Calculated properties

1. LaSc2GaN4 in I-42m: DFT-r2SCAN formation energy -1.33 eV per atom
2. Nb5Tl2Te2 in I4/mmm: DFT-PBEsol formation energy -0.16 eV per atom